DFT results

CdZn₅S₅Se in P3m1
functional: PET-OMat-S (machine-learned potential)
formation energy per atom: -0.8 eV/atom

HfTaTiO₆ in Imm2
functional: SevenNet-0 (machine-learned potential)
formation energy per atom: -3.0 eV/atom

ZnSnPBi in I2₁2₁2₁
functional: DFT-PBE
remark: doubtful: it includes the strain energy of another functional's geometry
formation energy per atom: 0.0 eV/atom

LaLi2Al3 in P6/mmm
functional: DFT-PBE
remark: doubtful: it includes the strain energy of another functional's geometry
formation energy per atom: -0.3 eV/atom